Calculated properties

We ran HSE06+D3 on C16H12Te2 [P21] and found that its ⟨dNN⟩ (Te site, 2-fold coordination) is 2.074 Å.
We ran r2SCAN+D3(BJ) on monoclinic C6H6N2OTe2 [P2_1] and found that its ⟨dNN⟩ (Te site, 2-fold coordination) is 1.973 Å.
When monoclinic ordered Fr2MgTe0.5Se1.5 [Cm] is calculated with DFT-r2SCAN, the ⟨dNN⟩ (Te site, 2-fold coordination) is 2.841 Å.
When monoclinic C28H10F8Te4 [P2_1/c] is calculated with HSE06+D3, the ⟨dNN⟩ (Te site, 2-fold coordination) is 2.065 Å.